Task: estimate the MACE-MPA-0 (machine-learned potential) result for the Cu2Au3 (1 1 0) surface [I4/mmm] (8.0 Å thick film).
Answer: surface energy 1.0 J/m²
Experiment gives Cu0.4Au0.6 (alloy) a mean surface energy of 0.91 J/m² (1123 K).

Q: What does WC give for the Ni2CaP4 (0 1 0) surface [Fddd] (11.5 Å thick film) (remark: doubtful: it includes the strain energy of another functional's geometry)?
A: The surface energy is 1.2 J/m².

Q: What does HSE06 give for the Al3ZnLa3Si2 (10-10) surface [P-62m] (12.5 Å thick film) (remark: doubtful: it includes the strain energy of another functional's geometry)?
A: The surface energy is 1.0 J/m².

Task: estimate the HSE06 result for the (100) surface of MnCo4Ni8 [C2/m] (11.7 Å film) (remark: doubtful: it includes the strain energy of another functional's geometry).
Answer: surface energy 1.8 J/m²

Q: What does HISS give for the (100) surface of Zn5S4Te [I-4] (4.3 Å film) (remark: doubtful: it includes the strain energy of another functional's geometry)?
A: The surface energy is 0.8 J/m².

Q: What does r2SCAN give for the BiGa3 (10-10) surface [P6_3/mmc] (11.4 Å thick film) (remark: doubtful: it includes the strain energy of another functional's geometry)?
A: The surface energy is 0.2 J/m².

Task: estimate the SevenNet-0 (machine-learned potential) result for the (11-20) surface of NaLiTa2S4 [P-3m1] (8.3 Å film).
Answer: surface energy 0.9 J/m²

Task: estimate the BEEF-vdW result for the IrFe2 (1 0 0) surface [C2/m] (8.3 Å thick film) (remark: doubtful: it includes the strain energy of another functional's geometry).
Answer: surface energy 2.6 J/m²

Q: What does MACE-MPA-0 (machine-learned potential) give for the (100) surface of KPdH [Cmcm] (5.4 Å film)?
A: The surface energy is 0.3 J/m².

Q: What does LDA give for the Y2TeS (11-20) surface [P6_3/mmc] (6.0 Å thick film) (remark: doubtful: it includes the strain energy of another functional's geometry)?
A: The surface energy is 1.1 J/m².

Q: What does r2SCAN give for the BiSn3Cu2Au2 (11-20) surface [P3m1] (6.4 Å thick film)?
A: The surface energy is 0.7 J/m².

Q: What does r²SCAN+SOC give for the BiSc5 (1 0 0) surface [Cmmm] (8.9 Å thick film) (remark: doubtful: it includes the strain energy of another functional's geometry)?
A: The surface energy is 1.0 J/m².

Q: What does MACE-MPA-0 (machine-learned potential) give for the Ba4PBiO (1 0 0) surface [I4mm] (5.1 Å thick film)?
A: The surface energy is 0.3 J/m².

Task: estimate the MEAM (force field) result for the Cu4Pd5 (1 0 1) surface [I4/mmm] (10.1 Å thick film).
Answer: surface energy 1.5 J/m²

Q: What does r2SCAN give for the (110) surface of La3ScZn4 [P4/mmm] (7.4 Å film)?
A: The surface energy is 0.9 J/m².

Task: estimate the optB88-vdW result for the V3P (1 1 0) surface [I-4] (13.1 Å thick film) (remark: doubtful: it includes the strain energy of another functional's geometry).
Answer: surface energy 2.3 J/m²

Q: What does optPBE-vdW give for the (100) surface of LiNbWO6 [P-421m] (7.0 Å film) (remark: doubtful: it includes the strain energy of another functional's geometry)?
A: The surface energy is 1.0 J/m².

Q: What does r2SCAN give for the TiZr2O6 (1 0 1) surface [P4_2/mnm] (8.5 Å thick film)?
A: The surface energy is 1.2 J/m².

Task: estimate the MEAM (force field) result for the Ni4CoFe2 (1 1 0) surface [I4/mmm] (3.5 Å thick film).
Answer: surface energy 2.0 J/m²

Q: What does optB88-vdW give for the Al3In2P5 (11-20) surface [R3m] (4.0 Å thick film) (remark: doubtful: it includes the strain energy of another functional's geometry)?
A: The surface energy is 0.7 J/m².

Task: estimate the r²SCAN+D4 result for the TlK2PO4 (1 0 0) surface [Imm2] (11.3 Å thick film).
Answer: surface energy 0.5 J/m²

Task: estimate the r2SCAN result for the ZnCd3Se3Te (0 1 0) surface [Cm] (6.4 Å thick film).
Answer: surface energy 0.3 J/m²

Q: What does PBEsol give for the GaPtSr (11-20) surface [P-6m2] (10.8 Å thick film)?
A: The surface energy is 1.0 J/m².

Task: estimate the PET-OMat-S (machine-learned potential) result for the PtCaBa (1 0 0) surface [P4/nmm] (7.1 Å thick film).
Answer: surface energy 0.4 J/m²

Q: What does r²SCAN+SOC give for the Ag2CaLi2As2 (10-11) surface [R-3m] (3.7 Å thick film) (remark: doubtful: it includes the strain energy of another functional's geometry)?
A: The surface energy is 1.0 J/m².

Q: What does PBEsol give for the MoNbTaP3 (0 1 0) surface [Cm] (4.9 Å thick film)?
A: The surface energy is 2.5 J/m².

Q: What does r²SCAN+D4 give for the Sr2Ba2P2O (1 0 0) surface [I4/mmm] (7.2 Å thick film)?
A: The surface energy is 1.0 J/m².

Task: estimate the SevenNet-l3i5 (machine-learned potential) result for the (001) surface of ullmannite-type IrSbSe [P213] (6.2 Å film).
Answer: surface energy 0.8 J/m²

Task: estimate the PBEsol result for the Cu5Co3 (11-20) surface [R-3m] (4.9 Å thick film).
Answer: surface energy 2.2 J/m²

Task: estimate the AM05 result for the CuNaBrI (11-20) surface [P3m1] (4.3 Å thick film).
Answer: surface energy 0.1 J/m²

Task: estimate the r2SCAN result for the M'-type gadolinium tantalate (0 1 0) surface (5.5 Å thick film) (remark: doubtful: it includes the strain energy of another functional's geometry).
Answer: surface energy 0.7 J/m²

Task: estimate the mBEEF result for the (100) surface of Tl2HgSnTe4 [I-42m] (8.4 Å film) (remark: doubtful: it includes the strain energy of another functional's geometry).
Answer: surface energy 0.1 J/m²